First-principles data

Calculations on monoclinic SnSr₃Ba₂S₆ (space group C2) with HSE06 yield a mean distance from Ba to its 6 nearest neighbours of 3.137 Å and a mean distance from Sr to its 6 nearest neighbours of 3.044 Å.
Calculations on tetragonal FeTi₄ (100) (space group I4/m) (film 14.1 angstroms in thickness) with EAM (force field) yield a surface energy of 1.77 J/m2.
Calculations on Pb5SSe3Te (space group Cm) with mBEEF (remark: doubtful) yield a mean electron effective mass of 0.16 m_e.
With r²SCAN, we obtain for tetragonal AlGaCu₂Te₄ (space group I4̄2m) a lattice constant a of 6.010 Å and a lattice constant c of 12.11 Å.
Calculations on tetragonal RuYSi (100) (space group P4/nmm) (film 6.2 angstroms in thickness) with r²SCAN+SOC yield a density of states within about 0.2 eV of the Fermi level of 0.692 states/eV per atom.
With HISS, we obtain for a Ta atom occupying a Zr lattice site (6-fold site) in monoclinic Zr₃Sc₂C₄ (space group C2/m) (on 1 of 9 sublattice sites) a density of states within about 0.4 eV of the Fermi level of 0.211 states/eV per atom.
With r²SCAN, we obtain for monoclinic In₂Nb₅ (001) (space group C2/m) (film 14.7 angstroms in thickness) a density of states within about 0.2 eV of the Fermi level of 0.891 states/eV per atom.
Calculations on cubic Pb₃ZnSi₂ (space group Pn3̄m) with rSCAN (remark: doubtful: it includes the strain energy of another functional's geometry) yield an energy of mixing from Zn2Si and Pb2Si in the Fm-3m structure of 151.1 meV/atom.
Calculations on monoclinic Mo₂Sm₂C₃ (space group C2/m) with PET-OMat-S (machine-learned potential) yield a formation energy of -0.32 eV/atom.
Calculations on tetragonal Ti₅Se₄ (space group I4/m) with HISS yield a density of states within about 0.4 eV of the Fermi level of 0.477 states/eV per atom.
Calculations on a neutral Y-site vacancy (14-fold site) in orthorhombic SnNi₂Y₅ (space group Fmmm) (vs. pure elements, 32 atoms/cell) with LDA (remark: doubtful: it includes the strain energy of another functional's geometry) yield a formation energy of 1.91 eV.
Calculations on WRuGe2 (space group Fm-3m) with r²SCAN yield a lattice constant a of 6.133 Å, a density of 12.39 g/cm³, a mean distance to the nearest neighbour of 2.656 Å and a shortest distance between two atoms of 2.656 Å.